Simulation summary

MnB4 (manganese boride) in Pnnm, orthorhombic, Al at infinite dilution by r2SCAN -> B-site substitutional solution enthalpy of Al 2.86 eV, ΔH_sol(Al on B site) at saturation 2.95 eV, Al_B defect relaxation volume ΔV_rel 9.7 Å³